Simulation summary

* Rh (Fm-3m), cleavage through a sheet of Y on Rh sites in the (111) plane, 4.0 Y per nm² or 1 per 4 primitive cells of the plane, neutral cell, cut between atomic planes 2.19 Å apart: RPBE on rescaled r2SCAN geometries (remark: not checked against measurements; may be of another magnetic state) change in work of separation per Y solute atom vs. the undoped crystal, without surface relaxation -0.57 eV, ideal cleavage strength (rigid separation, estimated at the opening where the r2SCAN stress peaks) 24.9 GPa, relative change in maximum cleavage stress with respect to the pristine crystal, estimated at the separation where the r²SCAN traction peaks -16.5 %